Calculated properties

| formula | space group | system | theory | remark | result |
|---|---|---|---|---|---|
| wurtzite-stannite Cu$_{2}$ZnSiS$_{4}$(010)/InSe(0001) [P6$_{3}$/mmc] interface | - | - | r2SCAN+rVV10 | - | work of separation W$_{sep}$ 0.256 J/m²; shortest distance across the interface 3.44 angstrom; interface dipole -0.0236 eV |
| CuAu-I ordered In$_{0.5}$Ga$_{0.5}$As | P$\bar{4}$m2 | (112) face | r2SCAN+rVV10 | - | IP 5.1 eV |
| hexagonal MoS$_{2}$(0001) with a rhombohedral Sb(0001) overlayer | - | - | r2SCAN+rVV10 with HSE06 band edges | this method failed a lab check: a barrier's change between two metals on one substrate | E$_{c}$ − E$_{F}$ at the interface 0.267 eV; E$_{F}$ − E$_{v}$ at the interface 1.18 eV |
| AlAs0.5P0.5/In0.4375Ga0.5625As0.1875P0.8125 on AlAs0.5P0.5(001) | - | - | HSE06+SOC | - | conduction-band edge of In$_{0.4375}$Ga$_{0.5625}$As$_{0.1875}$P$_{0.8125}$ above that of AlAs$_{0.5}$P$_{0.5}$ 0.233 eV; valence-band edge of AlAs$_{0.5}$P$_{0.5}$ above that of In$_{0.4375}$Ga$_{0.5625}$As$_{0.1875}$P$_{0.8125}$ -0.503 eV; theoretical energy gap of AlAs$_{0.5}$P$_{0.5}$ 2.06 eV; theoretical energy gap of In$_{0.4375}$Ga$_{0.5625}$As$_{0.1875}$P$_{0.8125}$ 1.79 eV |